Calculated properties

[r²SCAN] orthorhombic YIn(CN2)2 (Pbcn): volume = 16.8 Å^3/atom